HSEsol predicts that HfZrTi2S8 (No. 156) (biaxial ε_∥ = +1.5%, (0001) plane) (remark: doubtful: the step to a band edge, which was taken from another method's bands, may not hold here) has a calculated lowest direct bandgap of 0.915 eV.
HSE gives 2H-SiGe a calculated lowest direct bandgap of 1.142 eV.